Calculated properties

Q: What does HSE06 give for the (110) surface of Tl2Pb2Se3 (C2/m) (4.1 Å film)?
A: The calculated band-gap energy is 1.84 eV.

Q: What does r²SCAN+rVV10 give for MnCo3Al2 (P-3m1)?
A: The electronic density of states near the Fermi level (within about 0.4 eV) is 0.536 states/eV per atom, the spin polarization P close to the Fermi level is 35.46 % and the largest atomic spin magnetic moment is 3.123 μ_B.

Task: estimate the ωB97X result for substitutional Nb on the W site in triclinic WK2O3S (P-1) (substituted fraction x = 1/4) (remark: doubtful).
Answer: calculated largest energy gap near the Fermi level 7.550 eV

Q: What does r2SCAN give for a neutral Mo-on-Zr antisite defect in hexagonal Mo2ZrN3 (P63/mcm) (36-atom simulation cell)?
A: The average outward breathing displacement of the defect's nearest neighbours is -0.021 Å and the largest displacement magnitude among host-lattice atoms is 0.119 Å.